{"formula": "α-quartz germanium dioxide", "sg": "#152", "case": "Pt(Ge)", "xc": "HSE06", "nearest-neighbour Pt–O distance, charge state -2 [Å]": 2.00, "Pt dopant offset from the lattice site at q = -2 [Å]": 0.10}
{"formula": "rhombohedral yttrium oxyfluoride", "sg": "#166", "case": "Pt(Y)", "xc": "r2SCAN", "remark": "this charge state isn't settled", "nearest-neighbour Pt–O distance, charge state +1 [Å]": 1.97, "Pt dopant offset from the lattice site at q = +1 [Å]": 0.23}